DFT results

Within DFT (PBEsol), Sc5RhPd4 (P4/mmm) is found to have a volume of 17.2 Å³/atom.
rhombohedral Sc$_8$AsP$_3$Te$_4$ (R$\bar{3}$m, No. 166) was studied in HISS, where its volume equals 21.9 Å³/atom.